Computed values

compound; symmetry; case; functional; remark; result
a-InGaZnO (In:Ga:Zn = 3:1:2); -; In atom (bonded to 6 O at 2.15 to 2.30 Å), defect-free, quenched sample 3; HSE06 on r2SCAN geometries; "such values missed their lab check, which had only other elements; a learned potential made the glass"; C_Q(¹¹⁵In) 158 MHz
Si-doped tetragonal HfO2 (P42/nmc) with 6.25% of the cation sites substituted; -; stress-free, one quasi-random Hf30Si2O64 cell; r2SCAN+rVV10; "the tetragonal cell is distorted, and is tetragonal only on average; the cell is held, and may deform if free"; "average Born effective charge of Si 3.87 e; average Born effective charge of Hf 5.21 e; average Born effective charge of O -2.57 e"
one N atom replacing one O atom in amorphous In-Zn oxide (In:Zn atomic ratio 1:5); -; charge -1, as a nitride ion, with N bonded to Zn at 1.94 Å, Zn at 1.96 Å, In at 2.10 Å, In at 2.14 Å; r2SCAN; a learned potential made the glass; "harmonic frequency of the defect's highest localized mode with the host clamped 632 cm^-1; Bader charge on that N atom -1.50 e"
cristobalite-like GeSe2; I-42d, no. 122; antimony replacing selenium (SbSe); r2SCAN+rVV10; -; "Bader charge of the Sb atom in charge state +1 0.61 e; Bader charge of the Sb atom in charge state 0 0.32 e; Bader charge of the Sb atom in charge state -1 0.12 e"
wurtzite AlN with In on 4.17% of the cation sites and Gd on 4.17% of the cation sites; -; stress-free, one quasi-random Al44In2Gd2N48 cell; HSE06; not checked against measurements; "a-axis lattice parameter 3.155 Å; c-axis length 5.032 Å"
the intermediate in the aqueous cleavage of the Si-O bond of Si(OH)2F-OSi(OH)3 (a cluster model of SiO2) by OH⁻; -; "3 further explicit waters, etchant at 1 mol/L, associative path; at this point: adduct"; ωB97M-V/SMD//B3LYP-D4; -; "Wiberg bond index of the Si–O bond to the leaving group 0.56; IAO atomic charge at the Si centre 1.91 e; IAO charge on the leaving O -1.05 e"
the gas-phase dissociative ionization e⁻ + CF3COMe → CH3C(O)CF2⁺ + F + 2 e⁻; -; parent molecule: 1,1,1-trifluoroacetone; r2SCAN-D4//ωB97X-D3(BJ); -; thermochemical threshold Eth(0 K) 13.58 eV
RhCl(CO)2 adsorbed on Rh(211); -; -; r2SCAN+rVV10//rev-vdW-DF2; "the same calculation in rev-vdW-DF2 missed its lab check; some starts fell apart, so it may be short-lived; the slab's lower magnetic state isn't used"; "adsorption energy ΔE_ads (exothermic negative) -4.92 eV; energy of formation from Rh(s), CH4(g), H2O(g), HCl(g) and H2(g) 0.72 eV"